First-principles data

Formula & Space group & Case & Functional & Remark & Result \\
\hline
HfO2 (polar orthorhombic, Pca2_1) co-doped with Gd on 6.25% and Ti on 3.12% of cation sites, with charge-compensating vacancies on 1.56% of the O sublattice & - & stress-free, one quasi-random Hf29Gd2TiO63 cell & r²SCAN+rVV10 & - & mean Z* of Gd 4.06 e; mean Z* of Hf 5.19 e; mean Z* of Ti 4.86 e; mean Z* of O -2.60 e \\
SiC adsorbate on the aluminum-terminated (001) face of θ-CuAl2 & - & - & rev-vdW-DF2 & this method missed its lab check & E_f [CH4(g)/SiH4(g)/H2(g) reference] 1.91 eV \\
SiO2 on the polar faces of 4H-SiC & - & interstitial H (charge 0; spin moment 1 μB; 0.6 Å into the amorphous SiO2 from the interface at the Si face (0001) of 4H-SiC; nearest its centre are H at 0.0 Å, Si at 1.5 Å and C at 2.6 Å) in a stack & PBEsol on HSE06 geometries & atoms' shifts narrowly missed their lab check; one small model of the interface & defect-induced C 1s BE shift in the initial-state approximation (one atom, 2.8 Å from the defect center) -0.24 eV; defect-induced O 1s BE shift in the initial-state approximation (one atom, 2.8 Å from the defect center) 0.00 eV; defect-induced O 1s BE shift in the initial-state approximation (one atom, 2.9 Å from the defect center) -0.04 eV; mean initial-state O 1s core-electron binding energy shift (ΔCEBE) induced by the defect on 2 atoms lying 3.1 Å from its centre -0.01 eV; mean initial-state Si 2p core-electron binding energy shift (ΔCEBE) induced by the defect on 2 atoms lying 3.2 Å from its centre -0.02 eV; mean initial-state Si 2p core-electron binding energy shift (ΔCEBE) induced by the defect on 2 atoms lying 3.3 Å from its centre 0.03 eV \\
potassium–tantalum neutral-atom pair in isolation & - & lowest electronic state found, relative to the separate atoms & scalar-relativistic MP2 & not checked against measurements; lacks spin-orbit coupling, which matters here & E_int at R = 1.6 Å 12.70 eV; E_int at R = 1.8 Å 5.956 eV; E_int at R = 2.4 Å 0.652 eV; E_int at R = 2.6 Å -0.011 eV; E_int at R = 2.8 Å -0.223 eV \\
the gas-phase ion-pair formation e⁻ + InMe(NEt2) → InMe⁻ + NEt2⁺ (rearranged) + e⁻ & - & - & B2GP-PLYP-D3(BJ)//ωB97X-D3(BJ) & not checked against measurements & thermodynamic energy threshold E_thr at 0 K 6.03 eV \\
amorphous In-Ga-Zn oxide (In:Ga:Zn = 2:1:1) & - & Ga atom (with a share of the trapped electrons; neighbours O at 1.86, 1.91 and 1.97 Å; nearest metal Ga at 2.63 Å; 1.52 Å from the defect) at an O vacancy (charge 0; the missing O was bonded to 2 Ga and 1 Zn; nearest metals Ga at 1.4 Å, Ga at 1.5 Å, Zn at 2.1 Å, Ga at 2.8 Å and Ga at 3.7 Å) & HSE06 ΔSCF on r²SCAN geometries & not checked against measurements; a learned potential made the glass & ΔEB(Ga 2p) with respect to the pristine-film Ga average -0.33 eV \\
Ni3Si & Pm-3m & interstitial Cl & PBEsol + defect scattering theory & not checked against measurements; a host atom left its site as it relaxed; may not be converged with the cell's size & specific residual resistivity (dilute limit) 114 μΩ cm per at.% \\
Cu-for-Ru substitution in amorphous Ru72B28 & - & mean over sites & PBEsol on r²SCAN geometries & not checked against measurements; a learned potential made the glass & substitution energy with bulk Cu and bulk Ru as reference states 0.23 eV \\
porous organosilica glass (SiCOH) with Me/Si = 2/3 (simulation cell: Si27C18O45H54) & - & reaction Si-CH3 + H2O → Si-OH + CH4 of one molecule with one Si-CH3 bond, at one 1.84 Å bond picked as typical, with the attacked Si bonded to 3 O and 1 C, and the leaving C to 3 H and 1 Si at angles of 111°, 111° and 111° to the bond, with the molecule beside it, before it reacts & r²SCAN+rVV10 & the glass is a bond-switching model & separation between the Si under attack and the departing C 1.83 Å; distance between the attacked Si and the O of the molecule 3.71 Å; O(molecule)–H(transferred) distance 0.97 Å; C(leaving)–H(transferred) distance 3.05 Å \\
bare Ru(0001) surface & - & C atom (in C5H5Ru; bonded to H, 2 C and Ru; one of 5 alike) of the adsorbed product of the step RuCp2 → Ru(C5H5)* + C5H5*, coverage 0.99 per nm² & PBEsol ΔSCF on r²SCAN+rVV10 geometries & not checked against measurements; the product may have lower forms & C 1s core-level shift relative to C bonded to H, 2 C and Ru in gas-phase RuCp2 (adsorbate-free surface's work function added) -0.47 eV \\
bare amorphous InGaZnO4 substrate & - & C atom (bonded to 3 H and C; C-C 1.52 Å) of intact adsorbed AlMe2(OiPr), coverage 0.86 per nm² & r²SCAN ΔSCF on r²SCAN+rVV10 geometries & not checked against measurements; one small patch, and a learned potential made the glass & C 1s CLS (zero at C attached to 3 H and C in gas-phase Me2AlOiPr) -0.27 eV; initial-state part of the C 1s shift (relative to C bonded to 3 H and C in gaseous AlMe2(OiPr)) 0.79 eV; final-state (screening) part of the C 1s shift (relative to C bonded to 3 H and C in gaseous AlMe2(OiPr)) -1.06 eV \\
polar Pca2₁ phase of Hf0.5Zr0.5O2 with 6.25 cat.% C & - & stress-free, one quasi-random Hf15Zr15C2O64 cell & HSE06 & not checked against measurements & Hill average of the bulk modulus, KH 193 GPa; isotropic aggregate shear modulus, (GV + GR)/2 97 GPa \\